DFT results

r²SCAN gives a (110) slab of CoPd2Ni (space group Pmm2) (film thickness 10.6 Å) a total magnetic moment per atom of 0.9 μB/atom. PBEsol gives a (110) slab of B19 TiAu (space group Pmma) (film thickness 4.9 Å) a total magnetic moment per atom of 0.4 μB/atom.